According to r2SCAN+rVV10, SiHMe3 adsorbed on bare Cu(111) (1.14 intact molecules per nm²) has a minimum H-Cu distance between adsorbate H and surface Cu of 1.69 Å and a largest-magnitude change in Si-H bond length on adsorption (signed) of 0.056 Å.